DFT results

formula, space group, case, theory, remark, result, experimental value
tetragonal Hg4PbS3Se2, I4mm, -, HSE06, -, calculated E_gap 0.00 eV, -
trigonal InHgTeI, P3m1, "+1.6% biaxial strain in the (0001) plane, other dimensions held", HSE06+D3, -, calculated E_gap 1.20 eV, -
GdVO4, I41/amd, "-2.4% uniaxial strain along [001], other dimensions held", MVS, -, net spin moment 1.17 μB per atom, -
rhombohedral RhNaF6, R-3, -, SevenNet-l3i5 (machine-learned potential), -, bulk elastic modulus 9 GPa, -
A15 Mo3Pt, Pm-3n, at 10 GPa, HSE06, -, DOS near E_F (about ±0.2 eV) 0.517 states/eV per atom, -
monoclinic Li2RbTlTeSe, Pm, -, PBEsol, -, shortest center-to-vertex distance in the Te coordination polyhedron 2.765 Å; first-shell Te bond distance (max.) 2.897 Å, -
L12 AlFe3, -, -, PBEsol, -, mass per unit volume 6.921 g/cm³; mean nearest-neighbour (NN) spacing 2.546 Å; lattice constant a 3.600 Å; average of the 12 shortest interatomic distances from the Fe site 2.546 Å, "AlFe3 (DO3, Fm-3m): density 6720 kg/m³ (nominal AlFe3, alloy listed with about 2.5 wt% Cr and 1 wt% Nb)"
rhombohedral AgBaBr6, R-3m, -, r2SCAN-L, doubtful: it includes the strain energy of another functional's geometry, E_f -1.08 eV atom⁻¹, -
cubic InCo2U, Fm-3m, -, MACE-MPA-0 (machine-learned potential), -, E_f 0.01 eV atom⁻¹, -
cubic Ru4Co8Nb3Hf, Pm-3m, -, HSE06, -, calculated E_gap 0.00 eV, -
tetragonal Lu2PBi, P4/nmm, -, r²SCAN, -, mass per unit volume 8.582 g/cm³; mean nearest-neighbour (NN) spacing 2.724 Å; lattice constant a 4.829 Å; unit cell dimension c 9.789 Å; average of the 5 shortest interatomic distances from the P site 2.618 Å, -
tetragonal AlZn4Zr5, P4/mmm, -, HSE12s, doubtful: it relaxed to a cell whose proportions differ from the given one's by over 8%, calculated E_gap 0.00 eV, -
cubic In7Te, Fm-3m, -, PBEsol, -, E_f -0.02 eV atom⁻¹, -
tetragonal Cu2NiTaTi, P4/nmm, -3.6% biaxial strain in the (110) plane, PBEsol, -, DOS near E_F (about ±0.2 eV) 0.565 states/eV per atom; energy relative to the unstrained structure 41.25 meV atom⁻¹; direction-averaged in-plane stress σ_ip (positive for tension) -14.37 GPa, -
tetragonal CuSr2O2Cl2, I4/mmm, -, PBEsol+DMFT, -, maximum dynamically screened moment of a d shell in the paramagnetic state 0.811 μB; largest instantaneous d-shell magnetic moment 0.922 μB, -
tetragonal Pd2B, I4/mcm, on the lattice of Co2B, r²SCAN, -, mean nearest-neighbour (NN) spacing 2.116 Å; average of the 15 shortest interatomic distances from the Pd site 2.453 Å, -
rhombohedral Ga2Co4MnV, R-3m, R-3m order with 50% unlike pairs, r²SCAN, -, V/N 11.7 A^3/atom, -
monoclinic C20H8Cl4N2, P21/c, at 3 GPa, HSE06+D3(BJ), -, calculated E_gap 0.76 eV, -
orthorhombic Cu2Cd3LiMg2, C222, -, r²SCAN, -, V/N 17.2 A^3/atom, -
hexagonal CuCN, P6mm, -, HSE06, -, calculated E_gap 3.07 eV, -
tetragonal PdTiSi2, P4/mmm, +2% biaxial strain in the (001) plane, r²SCAN, -, DOS near E_F (about ±0.2 eV) 0.456 states/eV per atom; energy relative to the unstrained structure 7.400 meV atom⁻¹; direction-averaged in-plane stress σ_ip (positive for tension) 3.930 GPa, -
tetragonal Co3YPu4, I4/mcm, -, SevenNet-0 (machine-learned potential), doubtful: it relaxed to a cell whose proportions differ from the given one's by over 8%, lowest zone-center optical phonon frequency (negative if imaginary) -115.2 1/cm, -
orthorhombic SnNiAu3Pt3, Amm2, -, SevenNet-l3i5 (machine-learned potential), -, lowest zone-center optical phonon frequency (negative if imaginary) 44.55 1/cm, -
tetragonal Al6MnBa, P4/mmm, -, LDA, -, "elastic stiffness coefficient c13 53.50 GPa; elastic stiffness coefficient c33 120.0 GPa; elastic stiffness coefficient c44 35.21 GPa; maximum site-projected spin moment 2.239 μB; E_MCA (positive: easy axis, negative: easy plane) -0.029 meV atom⁻¹; MAE density (easy axis if positive) -0.235 MJ/m³", -
orthorhombic Ba4AsCl5, Immm, on the lattice of Ba4AsBr5, HSE06, -, calculated minimum direct band gap 2.428 eV, -
La2GeCl2, R-3m, +1.6% biaxial strain in the (0001) plane, rev-vdW-DF2, -, effective mass of electrons 0.40 m_0, -
B2 YMg, Pm-3m, -, HSE12+SOC, -, calculated E_gap 0.00 eV, -
Mn6Fe3Co2Ni, Cm, +1% biaxial strain in the (001) plane, r²SCAN, -, V/N 10.3 A^3/atom, -
tetragonal AlIn2YN4, I4/mmm, on the lattice of ScIn2AlN4, r²SCAN, -, calculated minimum direct band gap 1.632 eV, -
trigonal VCaAsO6, P312, -, HSE06, -, calculated minimum direct band gap 3.302 eV, -
Sc2AlSb, Cmcm, on the lattice of Sc2SnSb, MACE-MPA-0 (machine-learned potential), -, bulk elastic modulus 52 GPa, -
monoclinic ScYO4, Cm, -0.5% biaxial strain in the (001) plane, HSE06, -, lattice constant a 6.658 Å; length of lattice vector b 3.525 Å; unit cell dimension c 5.979 Å; mass per unit volume 4.708 g/cm³; mean nearest-neighbour (NN) spacing 1.915 Å; shortest center-to-vertex distance in the O coordination polyhedron 1.444 Å, -